First-principles data

- tetragonal BiFFr$_2$H$_5$Rb (space group I4mm, tetragonal): HSE06 highest zone-centre vibration of the computed cell 1421 cm⁻¹
- monoclinic Cs$_2$Cu$_2$SeTe (space group Pm, monoclinic): GGA-PBEsol highest zone-centre vibration of the computed cell 319.0 cm⁻¹, energy of mixing from CsCuSe and CsCuTe in the Cmcm structure 4.153 meV/atom
- monoclinic Ge$_3$SSe$_2$SnTe (space group Pm, monoclinic): rVV10 highest zone-centre vibration of the computed cell 254.8 cm⁻¹, energy of mixing from SnGe3Se3Te and SnGe3S3Te in the Pm structure 3.699 meV/atom, hole mass (harmonic mean over directions) 0.618 m_e
- trigonal ORb$_6$Te$_2$ (space group P$\bar{3}$m1, trigonal): r2SCAN+D3(BJ)-ATM highest zone-centre vibration of the computed cell 267.8 cm⁻¹
- monoclinic AlBiSe$_2$ (space group C2/c, monoclinic), in the AlBiS$_2$ lattice: MACE-MPA-0 (machine-learned potential) highest zone-centre vibration of the computed cell 387.3 cm⁻¹
- orthorhombic AgAuCuTe$_4$V (space group P222, orthorhombic): HSE06 highest zone-centre vibration of the computed cell 280.6 cm⁻¹, energy of mixing from Ag2CuVTe4 and Au2CuVTe4 in the P-42m structure -0.216 meV/atom
- orthorhombic CdPb$_3$S$_2$Te$_2$ (space group Pmmm, orthorhombic): SevenNet-l3i5 (machine-learned potential) highest zone-centre vibration of the computed cell 136.1 cm⁻¹
- monoclinic LaPt$_4$Sr (space group C2/m, monoclinic): SevenNet-0 (machine-learned potential) (remark: doubtful: it relaxed to a cell whose proportions differ from the given one's by over 8%) highest zone-centre vibration of the computed cell 148.8 cm⁻¹
- tetragonal CoLuSi (space group P4/nmm, tetragonal): PET-OMat-S (machine-learned potential) highest zone-centre vibration of the computed cell 364.2 cm⁻¹
- Mg3MoW2Rh6 (space group Cmmm): SevenNet-l3i5 (machine-learned potential) (remark: doubtful: it relaxed to a cell whose proportions differ from the given one's by over 8%) highest zone-centre vibration of the computed cell 306.2 cm⁻¹, energy of mixing from MgWRh2 and MgMoRh2 in the P4/mmm structure -11.30 meV/atom
- monoclinic Ag$_4$STe$_3$Ti (space group Cm, monoclinic): r²SCAN highest zone-centre vibration of the computed cell 370.6 cm⁻¹, energy of mixing from Ag4TiTe4 and Ag4TiS4 in the I-42m structure 5.750 meV/atom
- CsZnInBr6 (space group P312): r²SCAN highest zone-centre vibration of the computed cell 196.3 cm⁻¹
- orthorhombic Al$_3$CuGa$_2$O$_8$ (space group Imm2, orthorhombic): r²SCAN highest zone-centre vibration of the computed cell 777.5 cm⁻¹, energy of mixing from CuGa5O8 and CuAl5O8 in the F-43m structure 25.60 meV/atom
- tetragonal In$_2$SSn (space group I$\bar{4}$2d, tetragonal): BEEF-vdW highest zone-centre vibration of the computed cell 195.7 cm⁻¹
- orthorhombic Pb$_2$SSe$_3$ (space group Fmm2, orthorhombic): BEEF-vdW highest zone-centre vibration of the computed cell 348.8 cm⁻¹
- CuNiAuIn2 (space group Cm): PET-OMat-S (machine-learned potential) highest zone-centre vibration of the computed cell 218.2 cm⁻¹
- trigonal Gd$_2$O$_2$Se (space group P$\bar{3}$m1, trigonal): HSE06 highest zone-centre vibration of the computed cell 496.6 cm⁻¹, largest spin moment on one atom 6.941 μB
- In2AlGaO6 (space group Cm): r2SCAN+D3(BJ) highest zone-centre vibration of the computed cell 796.0 cm⁻¹, energy of mixing from InAlO3 and InGaO3 in the Cmc21 structure 2.063 meV/atom
- In2PAs (space group C2/m): PET-OMat-S (machine-learned potential) highest zone-centre vibration of the computed cell 208.8 cm⁻¹
- AlGaTe2 (space group P4/mmm): PET-MAD-S 1.6 (machine-learned potential) highest zone-centre vibration of the computed cell 170.6 cm⁻¹, energy of mixing from GaTe and AlTe in the Fm-3m structure -7.422 meV/atom
- SrCu2O3 (space group Cmmm), at 5 GPa: SevenNet-l3i5 (machine-learned potential) highest zone-centre vibration of the computed cell 613.2 cm⁻¹
- monoclinic Hg$_2$MgO$_6$Zn$_3$ (space group Pm, monoclinic): r²SCAN highest zone-centre vibration of the computed cell 682.2 cm⁻¹, energy of mixing from Zn2HgO3 and Mg2HgO3 in the R-3m structure -0.877 meV/atom
- In2PbCl6 (space group R3): r²SCAN highest zone-centre vibration of the computed cell 276.9 cm⁻¹
- triclinic Al$_2$AsGaInPSb$_2$ (space group P1, triclinic): HSE06 highest zone-centre vibration of the computed cell 373.7 cm⁻¹, energy of mixing from InGaAl2P2Sb2 and InGaAl2As2Sb2 in the P2 structure 1.012 meV/atom